We ran r2SCAN ΔSCF on r2SCAN+rVV10 geometries on a surface Hf atom (bonded to 5 O and F, and to 2 F of the adsorbate; 1.4 Å below the adsorbate-free surface's top heavy atom) beside reacted F2 (split into 2 × F (on Hf)) on fluorinated m-HfO2(001) with 7.6 bridging F/nm² (coverage 0.95 per nm²) (remark: its lab check passed, but had no case like this; one of several forms of this termination; the surface is metastable, as it has a lower form; other products may be lower; less sure for a transition metal in a compound) and found that its hafnium 4f7/2 core-electron binding energy shift (ΔCEBE) from the same level in the substrate is 0.19 eV, its initial-state contribution to the substrate-referenced hafnium 4f7/2 binding-energy shift is -0.08 eV and its final-state contribution to the Hf 4f7/2 core-level shift relative to the substrate peak is 0.27 eV.
We ran r2SCAN ΔSCF on r2SCAN+rVV10 geometries on a Hf atom (bonded to 4 N, and to N of the surface) of intact adsorbed Hf(NEtMe)4 on bare TiN(100) (coverage 0.56 per nm²) (remark: not checked against measurements; less sure for a transition metal in a compound) and found that its core-level Hf 4f7/2 binding-energy shift (relative to Hf bonded to 4 N in gaseous Hf(NEtMe)4, after adding the adsorbate-free surface's work function) is -1.29 eV, its initial-state part of the Hf 4f7/2 shift (relative to Hf bonded to 4 N in gaseous Hf(NEtMe)4, after adding the adsorbate-free surface's work function) is 1.18 eV and its final-state (screening) part of the Hf 4f7/2 shift (relative to Hf bonded to 4 N in gaseous Hf(NEtMe)4, after adding the adsorbate-free surface's work function) is -2.47 eV.
We ran PBEsol ΔSCF on r2SCAN+rVV10 geometries on a Hf atom (bonded to 4 O, and to O of the surface) of intact adsorbed Hf(OMe)4 on amorphous SiO2 with 4.1 F per nm² (coverage 0.69 per nm²) (remark: not checked against measurements; one small patch, and a learned potential made the glass; the surface is metastable, as it has a lower form; at best metastable, as a reacted form is lower; less sure for a transition metal in a compound) and found that its ΔE_B(Hf 4f7/2) w.r.t. Hf bonded to 4 O in gas-phase Hf(OMe)4 is 0.94 eV.
When a Hf atom (bonded to 4 Cl, and to F of the surface) of intact adsorbed HfCl4 on fluorinated anatase TiO2(101), with 5.2 terminal F and 5.2 bridging F per nm² (coverage 0.86 per nm²) is calculated with HSE06 ΔSCF on r2SCAN+rVV10 geometries (remark: not checked against measurements; less sure for a transition metal in a compound), the ΔBE(Hf 4f7/2) vs. gas-phase HfCl4 (reference Hf bonded to 4 Cl) is -1.32 eV.